DFT results

Q: What does HSE06 on r2SCAN geometries give for a Ga atom (neighbours O at 1.90, 1.90, 1.97, 1.99 and 2.02 Å; nearest metal Ga at 2.88 Å; 5.86 Å from the defect) at an O vacancy holding one H (charge 0; as H on metal; the missing O was bonded to 3 Ga; nearest metals Ga at 1.7 Å, Ga at 1.9 Å, Ga at 2.2 Å, In at 3.1 Å and Ga at 3.4 Å) in amorphous In-Ga oxide (In:Ga = 1:5) (remark: not checked against measurements; a learned potential made the glass; this method's Ga and In couplings were 30 to 70% too small in two measured radicals; the isotropic part lacks core polarization; this form is never the stable one in HSE06)?
A: The Fermi contact term of the ⁶⁹Ga nucleus is 152 MHz, the ⁶⁹Ga hyperfine tensor principal component with the smallest absolute value is 147 MHz, the intermediate-magnitude principal value of the ⁶⁹Ga hyperfine tensor is 147 MHz and the principal ⁶⁹Ga hyperfine coupling constant of largest magnitude is 163 MHz.

Q: What does PBEsol on r2SCAN+rVV10 geometries give for a vacuum-separated Hf$_{0.5}$Zr$_{0.5}$O$_2$ (100) slab containing 6 cation planes and constructed from the non-centrosymmetric orthorhombic structure (space group Pca2_1) (polar axis [001], Hf planes alternating with Zr planes, O → 2 F substitution at a coverage of 1 per 26 Å² on each surface) (remark: not checked against measurements)?
A: The surface energy γ (mean of both faces, relative to the crystal and free HF and H2O at 0 K) is 0.01 J m-2, the relative energy (references: monoclinic P21/c bulk, free HF and free H$_2$O, 0 K) is 57.0 meV per cation, the ΔE$_{bulk}$ of the parent phase relative to the m-phase (P21/c) is 55.2 meV per cation, the substitution energy per O replaced with 2 F, relative to the clean slab, with HF as reactant and H$_2$O as by-product (negative if exothermic) is -2.447 eV and the vacuum level of the positively polarized surface relative to the negatively polarized surface is -0.18 eV.

Q: What does r²SCAN give for O interstitial in amorphous InGaZnO$_4$ (at a site where it rests at charge 0 as a peroxide ion, with O bonded to Ga at 1.95 Å, In at 2.29 Å, and O bonded to Ga at 1.90 Å, Zn at 1.97 Å) (remark: a learned potential made the glass; not checked against measurements, and a related check on crystals missed; the RPA puts such levels lower in energy; one site in one model)?
A: The (0/-2) thermodynamic transition level below the conduction band edge is 0.64 eV.

Q: What does ωB97X-D3(BJ) give for the product-side complex on the gas-phase ligand-exchange pathway from MoF$_6$ + Al(CH$_3$)$_3$ to Mo(CH$_3$)F$_5$ + Al(CH$_3$)$_2$F (multiplicity: singlet)?
A: The S − S(separated reactants) at 298 K and 1 bar is -178.2 J/(mol K), the F–Al bond length (additional bond between the reactants) is 1.84 Å, the F–Al Mayer BO (additional inter-reactant bond) is 0.50 and the Hirshfeld charge of the first reactant fragment is -0.13 e.

Q: What does r²SCAN give for a Ga atom (bonded to 4 O; 2.57 Å from the defect) at an O vacancy (charge +2; the missing O was bonded to 1 In and 2 Ga; nearest metals In at 2.0 Å, Ga at 2.6 Å, Ga at 2.7 Å, Zn at 3.1 Å and Zn at 3.3 Å) in amorphous phase of In-Ga-Zn-O with 2:1:1 cation stoichiometry (remark: such values missed their lab check; a learned potential made the glass; the sign means little, as η is near 1)?
A: The ⁷¹Ga QCC (C_Q) is -26.5 MHz and the quadrupolar asymmetry is 0.90.

Q: What does PBE0-D3(BJ)//ωB97X-D3(BJ) give for the gas-phase dissociative ionization e⁻ + Si(nBu)Cl3 → SiCl3⁺ + nBu + 2 e⁻ (remark: not checked against measurements)?
A: The thermodynamic threshold (T = 0 K) is 11.70 eV.

Q: What does HSE06 on r2SCAN geometries give for an O atom (bonded to 3 Ga and 1 Zn; 3.44 Å from the defect) at an O vacancy holding two H (charge +2; as one H on metal and a hydroxyl; the missing O was bonded to 2 Ga and 1 Zn; nearest metals Ga at 1.7 Å, Zn at 1.9 Å, Ga at 2.5 Å, Ga at 3.1 Å and In at 3.5 Å) in amorphous phase of In-Ga-Zn-O with 1:3:2 cation stoichiometry (remark: such values missed their lab check; a learned potential made the glass)?
A: The nuclear quadrupole coupling constant C_Q of ¹⁷O is -1.43 MHz.

Q: What does r2SCAN on r2SCAN+rVV10 geometries give for the reaction Si-O + HF → Si-F + H-O of one molecule with one Si-O bond in organosilicate glass (SiCOH) with one methyl group to three Si (modelled as Si30C10O55H30) (at one 1.62 Å bond picked as typical, with the attacked Si bonded to 4 O, and the leaving O to 2 Si at an angle of 132° to the bond) (remark: barely checked against measurements; the glass is a bond-switching model; probably about 0.2 eV too low, to judge by coupled cluster on molecules; the highest of 2 saddles)?
A: The energy of the activated complex relative to the free gas and the bare glass is 1.12 eV and the activation energy relative to the molecule's lowest-energy state next to the bond is 1.48 eV.

Q: What does HSE06 (partly with r2SCAN force constants) + T-matrix and Boltzmann transport give for Se on Ge's site in zinc-blende GeSi [F-43m] (ordered model, charge +2, no free-carrier scattering, 1e20 defects/cm³) (remark: the same calculation in r2SCAN missed its lab check on dopants that give free carriers; from a small supercell, whose images affect the defect strongly; the real, disordered material conducts heat much less well)?
A: The k$_L$ (T = 300 K, boundary scattering length 20 nm) is 9.52 W/mK, the k$_L$ (T = 300 K, boundary scattering length 100 nm) is 24.5 W/mK and the k$_L$ (T = 300 K, boundary scattering length 1000 nm) is 56.0 W/mK.

Q: What does RPBE give for F at the Mo(110)/TaN(0001) coincidence interface with Ta-terminated WC-type TaN (one solute atom per 1.05 nm², with TaN strained 1.4% and -0.7% to fit a 15:14 surface-cell match at 0.4° rotation) (remark: not checked against measurements; an idealized interface, with no sites tried inside the TaN)?
A: The lowest segregation energy, referenced to a substitutional site in bulk Mo (negative values favour segregation) is -1.46 eV.

Q: What does ωB97X-D3(BJ) give for the product-side complex on the gas-phase ligand-exchange pathway from Si(CH$_3$)$_4$ + AlH$_3$ to SiH(CH$_3$)$_3$ + AlH$_2$(CH$_3$) (multiplicity: singlet)?
A: The r(Si–C) of the scissile bond is 3.95 Å, the Si-C Mayer bond order (bond broken by the reaction) is 0.00, the r(Al–H) of the scissile bond is 1.89 Å, the Al-H Mayer bond order (bond broken by the reaction) is 0.22, the d(Si–H) for the bond formed by the reaction is 1.52 Å and the Mayer bond order (MBO) of the Si–H bond created during the reaction is 0.71.

Task: estimate the r2SCAN+rVV10 result for one calcium atom on an unsupported, defect-free monolayer of 1H-WSe$_2$ (at the top of the penetration barrier).
Answer: energy required to deform the sheet 6.98 eV

Task: estimate the HSE06 (partly with r2SCAN force constants) + T-matrix result for Ti on Al's site in wurtzite AlN [P63mc] (neutral, 1 unpaired electron) (remark: not checked against measurements; leaves out scattering by the defect's spin or reorientation).
Answer: phonon frequency at the scattering resonance 4.6 THz

Q: What does r2SCAN on r2SCAN+rVV10 geometries give for a free-standing HfO$_2$ slab (parent phase: tetragonal P42/nmc, orientation: (112), cation layers: 8) (indices for (a, b, c) = (3.6, 3.6, 5.2) Å, 2 H$_2$O(ads) per 36 Å² on each side) (remark: not checked against measurements; it may have no barrier to the lower form; only metastable)?
A: The energy measured from the monoclinic (P21/c) bulk and a reservoir of free H$_2$O at 0 K is 216.2 meV per cation.

Q: What does transition-state theory on optB88-vdW//r2SCAN+rVV10 give for the reaction [C5H9O2]* + Ru(tmm)(CO)3 → [C5H9O2]Ru(tmm)(CO)2* + CO (Ru(tmm)(CO)3 = tricarbonyl(trimethylenemethane)ruthenium) at a full inhibitor layer of pivalic acid (bound by tBuCOOH → C5H9O2* + ½ H2; 3.8 per nm²) on bare (0001) face of ruthenium (1.57 nm² supercell, gas pressure 10 Pa) (remark: not checked against measurements; from a constrained structure, not a true saddle; the final products' energy is unknown; with estimated vibrations)?
A: The log10(net TOF / s⁻¹) at 150 °C, without competing reactions is -34.9, the log10(net TOF / s⁻¹) at 250 °C, without competing reactions is -28.5 and the log10(net TOF / s⁻¹) at 350 °C, without competing reactions is -24.1.

Task: estimate the scalar-relativistic PBE0 result for an isolated Sr⁰–Sn⁰ atom pair (lowest-energy state found, zero impact parameter, as a function of c.m. collision energy) (remark: not checked against measurements).
Answer: distance of closest approach at 1000 eV 0.692 Å and distance of closest approach at 3000 eV 0.4861 Å

Task: estimate the RPBE on rescaled r2SCAN geometries result for the Mo_Al-O_i pair in cubic Al [Fm$\bar{3}$m] (separated by 4.31 Å, 1 host atom adjacent to both, 4 Al around O, 108-site supercell) (remark: not checked against measurements; takes r2SCAN's k-mesh correction, which is too large for this functional; may not be converged with the k-mesh).
Answer: E$_{bind}$ (> 0 attractive, < 0 repulsive) 0.089 eV

Q: What does ωB97M-V/SMD//B3LYP-D4 give for the aqueous cleavage of the Si-O bond of Si(OSiH3)2(SiH3)-OSiH3 (a cluster model of silicon's native oxide) by HF2⁻ (1 M etchant, 3 more waters treated explicitly, associative channel) (remark: this method missed its lab check; the change with temperature is unreliable)?
A: The Gibbs energy of activation at 80 °C taken as the largest increase from the reactants or any preceding minimum is 62.8 kJ/mol and the log10 k (Eyring, per bond, k in s⁻¹, 80 °C, 1 M etchant) is 3.6.

Task: estimate the GGA-PBEsol result for rutile TiO2 ((101) film clamped to the lattice of IrO2, space group P21/c, the ideal rutile cell's axes) (remark: not checked against measurements).
Answer: cell parameter a 4.637 Å, cell parameter along the b axis 4.472 Å, c lattice parameter 2.949 Å, cell volume per formula unit 30.58 Å^3 and maximum deviation from 90° of the angles between lattice vectors 0.5 °

Task: estimate the rev-vdW-DF2//r2SCAN+rVV10 result for the etch step *WOF + *F → WOF2(g) (the W is an adatom, and takes F from the terrace) on W(110) with 3.5×10¹⁴ F/cm² on its terrace (surface unit cell of 1.13 nm²) (remark: not checked against measurements; a structure isn't fully relaxed; its electronic state is in doubt; the open-shell product is less sure).
Answer: ΔE$_r$ for forming the separated products 5.14 eV and E$_{des}$ of the gaseous product 4.62 eV

Task: estimate the transition-state theory on rev-vdW-DF2//r2SCAN+rVV10 result for MoO2Cl2 adsorbed on a full inhibitor layer of thiophene (bound by thiophene → C4H4S*; 2.6 per nm²) on bare Mo(110) (1.54 nm² cell) (remark: not checked against measurements; with estimated vibrations).
Answer: Arrhenius activation energy of molecular desorption at 400 °C 1.78 eV, lg(k$_{des}$/s⁻¹), molecular desorption, T = 250 °C 1.0, lg(k$_{des}$/s⁻¹), molecular desorption, T = 400 °C 4.9 and lg(k$_{des}$/s⁻¹), molecular desorption, T = 550 °C 7.3

Task: estimate the transition-state theory on r2SCAN+rVV10 result for the reaction O-H* + HfCpCl3 → O-Hf(C5H5)Cl2* + HCl (HfCpCl3 = trichloro(cyclopentadienyl)hafnium) at a full inhibitor layer of (dimethylamino)trimethylsilane (bound by SiMe3(NMe2) + H* → SiC3H9* + C2H7N; 2.8 per nm²) on a-SiO$_2$ with an OH site density of 4.1 sites/nm² (1.45 nm² supercell, gas pressure 10 Pa) (remark: not checked against measurements; one patch of a glass that a learned potential made; the slab has a lower form; with estimated vibrations).
Answer: base-10 logarithm of the Arrhenius A factor for reaction from the adsorbed precursor state in s⁻¹ at 250 °C 11.4 and log10 of the rate constant from the adsorbed state in s⁻¹ at 250 °C -8.1

Q: What does ωB97M-V//PBE0-D3(BJ) give for the gas-phase reaction SbI3 → SbI2 + I?
A: The reaction enthalpy for bond cleavage at 298 K is 183.3 kJ/mol, the ΔG$_r$ at 298 K and 1 bar is 142 kJ/mol, the ΔG$_r$ at 500 K and 1 bar is 112 kJ/mol and the ΔG$_r$ at 700 K and 1 bar is 83 kJ/mol.

Q: What does ωB97X-D3(BJ) give for the transition state of the gas-phase protolysis Rh(C2H4)2Cp + N2H4 → Rh(NH2NH)(C2H4)2 + CpH (reaction path with 2S+1 = 1)?
A: The forming H–C bond length is 1.24 Å and the Mayer bond order of the incipient H···C bond is 0.65.